[r2SCAN] ordered Ba₀.₅Sr₀.₅F₂ in I4₁/amd: slope of Eg versus pressure = 61.7 meV/GPa, calculated ∂Eg/∂(ln V) = -4.13 eV, calculated change in the smallest direct energy gap per unit volumetric strain = -5.18 eV, modulus of hydrostatic compression = 66.9 GPa
[r2SCAN] lithium cerium oxide (Li₈CeO₆) in R3̄: slope of Eg versus pressure = 26.0 meV/GPa, calculated ∂Eg/∂(ln V) = -2.21 eV, calculated change in the smallest direct energy gap per unit volumetric strain = -2.21 eV, modulus of hydrostatic compression = 84.7 GPa
[r2SCAN+U] Ba₂MnO₇Si₂ in C2/c: slope of Eg versus pressure = 36.4 meV/GPa, calculated ∂Eg/∂(ln V) = -2.77 eV, calculated change in the smallest direct energy gap per unit volumetric strain = -2.58 eV, d ln M/d ln V = 0.01, modulus of hydrostatic compression = 76.1 GPa
[r2SCAN+U] Tl₂Co(H₂P₂O₇)₂·2H₂O in P1̄: slope of Eg versus pressure = -13.1 meV/GPa, calculated ∂Eg/∂(ln V) = 0.30 eV, calculated change in the smallest direct energy gap per unit volumetric strain = 0.30 eV, d ln M/d ln V = -0.01, modulus of hydrostatic compression = 22.7 GPa
[r2SCAN] cesium gallium hydride (CsGaH₂) in Pnma: slope of Eg versus pressure = -3.7 meV/GPa, calculated ∂Eg/∂(ln V) = 0.05 eV, calculated change in the smallest direct energy gap per unit volumetric strain = -0.54 eV, modulus of hydrostatic compression = 14.9 GPa
[r2SCAN] Cl₃NPr₄S₃ in P6₃mc (remark: 4f levels left out): slope of Eg versus pressure = -4.7 meV/GPa, calculated ∂Eg/∂(ln V) = 0.29 eV, calculated change in the smallest direct energy gap per unit volumetric strain = 0.36 eV, modulus of hydrostatic compression = 61.7 GPa
[r2SCAN] hexagonal GaInO₃ in P6₃/mmc: slope of Eg versus pressure = 40.3 meV/GPa, calculated ∂Eg/∂(ln V) = -7.97 eV, calculated change in the smallest direct energy gap per unit volumetric strain = -8.63 eV, modulus of hydrostatic compression = 198 GPa
[r2SCAN+U] ferrosoferric oxide in Imma: slope of Eg versus pressure = -11.7 meV/GPa, calculated ∂Eg/∂(ln V) = 2.22 eV, calculated change in the smallest direct energy gap per unit volumetric strain = 1.98 eV, d ln M/d ln V = 0.13, modulus of hydrostatic compression = 189 GPa [expt.: Fe3O4 (magnetite, inverse spinel, Fd-3m): bulk modulus 185.7 GPa (single crystal, adiabatic, VRH average from single-crystal constants, GHz ultrasonic interferometry)]
[r2SCAN] KOH·H2O in P21/c: slope of Eg versus pressure = 187 meV/GPa, calculated ∂Eg/∂(ln V) = -5.22 eV, calculated change in the smallest direct energy gap per unit volumetric strain = -5.38 eV, modulus of hydrostatic compression = 28.0 GPa
[r2SCAN+rVV10] C14H16 in P-1: slope of Eg versus pressure = -54.6 meV/GPa, calculated ∂Eg/∂(ln V) = 0.60 eV, calculated change in the smallest direct energy gap per unit volumetric strain = 0.78 eV, modulus of hydrostatic compression = 11.1 GPa
[r2SCAN+rVV10] GeSb₂Se₄ in R3̄m: slope of Eg versus pressure = -151 meV/GPa, calculated ∂Eg/∂(ln V) = 5.50 eV, calculated change in the smallest direct energy gap per unit volumetric strain = 5.50 eV, modulus of hydrostatic compression = 36.5 GPa
[r2SCAN] B₂BaBe₂F₂O₆Zn in P3̄: slope of Eg versus pressure = 82.1 meV/GPa, calculated ∂Eg/∂(ln V) = -7.39 eV, calculated change in the smallest direct energy gap per unit volumetric strain = -6.74 eV, modulus of hydrostatic compression = 90.0 GPa
[r2SCAN] CdCu₂S₂Se₂Sn in Fmm2: slope of Eg versus pressure = 30.1 meV/GPa, calculated ∂Eg/∂(ln V) = -1.97 eV, calculated change in the smallest direct energy gap per unit volumetric strain = -1.97 eV, modulus of hydrostatic compression = 65.6 GPa
[r2SCAN] kyawthuite (bismuth antimonate): slope of Eg versus pressure = 89.6 meV/GPa, calculated ∂Eg/∂(ln V) = -7.56 eV, calculated change in the smallest direct energy gap per unit volumetric strain = -8.32 eV, modulus of hydrostatic compression = 84.3 GPa
[r2SCAN+rVV10] lanthanum indium selenide (La₃InSe₆) in Cmc2₁: slope of Eg versus pressure = -25.2 meV/GPa, calculated ∂Eg/∂(ln V) = 1.30 eV, calculated change in the smallest direct energy gap per unit volumetric strain = 1.49 eV, modulus of hydrostatic compression = 51.5 GPa
[r2SCAN] Na2S in Pnma: slope of Eg versus pressure = 112 meV/GPa, calculated ∂Eg/∂(ln V) = -3.47 eV, calculated change in the smallest direct energy gap per unit volumetric strain = -3.47 eV, modulus of hydrostatic compression = 30.9 GPa [expt.: Na2S (antifluorite, Fm-3m): bulk modulus 49.4 GPa]